r²SCAN gives filled skutterudite UFe₄P₁₂ (remark: without LO-TO splitting) a top zone-centre optical mode of 414 cm^-1. r2SCAN+rVV10 gives HgZnSeS (R3m) (remark: without LO-TO splitting) a top zone-centre optical mode of 301 cm^-1. r²SCAN predicts that L12 TiRh₃ (remark: without LO-TO splitting) has a top zone-centre optical mode of 220 cm^-1. r2SCAN+U gives NiAlCrO₄ (P4₁22) (remark: without LO-TO splitting) a top zone-centre optical mode of 757 cm^-1.